{"formula": "P₃O₄Br", "sg": "#123", "xc": "HSE06", "onset of strong absorption (10 per μm) [eV]": 2.243, "reflectance at 589 nm [%]": 29.71, "refractive index at 589 nm": 3.356, "extinction coefficient at 589 nm": 0.352, "refractive index at 193 nm": 2.397, "extinction coefficient at 193 nm": 1.605}
{"formula": "BiVO4", "sg": "C2", "xc": "r2SCAN", "onset of strong absorption (10 per μm) [eV]": 3.696, "reflectance at 589 nm [%]": 16.70, "refractive index at 589 nm": 2.382, "extinction coefficient at 589 nm": 0.000, "refractive index at 193 nm": 2.507, "extinction coefficient at 193 nm": 1.597, "experiment": "BiVO4 (phase not stated): refractive index 2.45 (single crystal, at 670 nm, mean refractive index)"}
{"formula": "Sr₂LiNSe", "sg": "#123", "xc": "CAM-B3LYP", "onset of strong absorption (10 per μm) [eV]": 5.557, "reflectance at 589 nm [%]": 11.79, "refractive index at 589 nm": 2.046, "extinction coefficient at 589 nm": 0.000, "refractive index at 193 nm": 2.629, "extinction coefficient at 193 nm": 0.614}
{"formula": "Na2OsZnC6N6", "sg": "Fm-3m", "xc": "TASK", "onset of strong absorption (10 per μm) [eV]": 5.392, "reflectance at 589 nm [%]": 7.198, "refractive index at 589 nm": 1.733, "extinction coefficient at 589 nm": 0.000, "refractive index at 193 nm": 1.907, "extinction coefficient at 193 nm": 1.169}
{"formula": "Ba2AuInO4", "sg": "P4/mmm", "xc": "HSE06", "remark": "doubtful: the result may have an error that comes from the set-up or the analysis", "onset of strong absorption (10 per μm) [eV]": 4.641, "reflectance at 589 nm [%]": 12.45, "refractive index at 589 nm": 2.090, "refractive index at 193 nm": 2.103, "extinction coefficient at 193 nm": 0.711}
{"formula": "BeO", "sg": "P42/mnm", "xc": "HSE06", "onset of strong absorption (10 per μm) [eV]": 9.723, "reflectance at 589 nm [%]": 5.788, "refractive index at 589 nm": 1.634, "extinction coefficient at 589 nm": 0.000, "refractive index at 193 nm": 1.730, "extinction coefficient at 193 nm": 0.000, "experiment": "BeO (bromellite (wurtzite type), P63mc): refractive index 1.719 (at 589 nm)"}
{"formula": "GeBiO₂I", "sg": "#107", "xc": "mBJ", "onset of strong absorption (10 per μm) [eV]": 3.496, "reflectance at 589 nm [%]": 20.20, "refractive index at 589 nm": 2.633, "extinction coefficient at 589 nm": 0.000, "refractive index at 193 nm": 1.699, "extinction coefficient at 193 nm": 1.753}
{"formula": "CdSnSe₂", "sg": "#59", "xc": "r²SCAN+rVV10", "onset of strong absorption (10 per μm) [eV]": 1.448, "reflectance at 589 nm [%]": 44.99, "refractive index at 589 nm": 3.954, "refractive index at 193 nm": 1.622, "extinction coefficient at 193 nm": 2.002}
{"formula": "Rb₂K₂SSe", "sg": "#99", "xc": "r2SCAN", "onset of strong absorption (10 per μm) [eV]": 3.461, "reflectance at 589 nm [%]": 11.74, "refractive index at 589 nm": 2.042, "extinction coefficient at 589 nm": 0.000, "refractive index at 193 nm": 1.411, "extinction coefficient at 193 nm": 1.070}
{"formula": "Ga₂AgNaO₄", "sg": "#166", "case": "SL with (m, n) = (1, 1)", "xc": "PBEsol", "onset of strong absorption (10 per μm) [eV]": 2.958, "reflectance at 589 nm [%]": 18.97, "refractive index at 589 nm": 2.530, "extinction coefficient at 589 nm": 0.167, "refractive index at 193 nm": 1.617, "extinction coefficient at 193 nm": 0.545}
{"formula": "HgK₂Te₂", "sg": "#139", "xc": "GW (G0W0 from PBEsol)", "onset of strong absorption (10 per μm) [eV]": 4.187, "reflectance at 589 nm [%]": 11.87, "refractive index at 589 nm": 2.051, "extinction coefficient at 589 nm": 0.000, "refractive index at 193 nm": 1.433, "extinction coefficient at 193 nm": 1.104}
{"formula": "HgRbCsTe", "sg": "#216", "xc": "HSE06", "onset of strong absorption (10 per μm) [eV]": 2.694, "reflectance at 589 nm [%]": 20.57, "refractive index at 589 nm": 2.660, "refractive index at 193 nm": 2.162, "extinction coefficient at 193 nm": 0.953}